Computed values

With r2SCAN+rVV10, we obtain for (0001)-oriented α-quartz SiO2 taken from a bare surface of siloxane bridges to a loading of 2.8 adsorbed HBr per nm² (surface area of 1.44 nm² per cell) (remark: a rebuilt layer, which a real surface needn't reach) a q_H from Bader charge analysis, averaged over added H with 1 O in the first coordination shell of 0.64 e and a mean length of the H-O bonds formed by added H with O coordination number 1 of 0.971 Å. With transition-state theory on HSE06-D3(BJ)//r2SCAN+rVV10, we obtain for trichloro(cyclopentadienyl)hafnium adsorbed on 2×1-reconstructed Si(100) with both atoms of each dimer terminated by one H apiece (1.18 nm² slab cell, gas phase at 10 Pa) (remark: not checked against measurements) a log10 θ_mol,eq (fractional, non-reactive) at 250 °C of -8.0.